Computed values

With DFT-PBE, we obtain for HfSi₃C₂Ge₂ (space group P3m1, no. 156) (at 12 GPa) a lattice parameter along the a axis of 3.103 angstrom, a c-axis length of 13.48 angstrom, a crystal density of 6.383 g/cm³ and an average nearest-neighbour interatomic distance of 2.076 angstrom.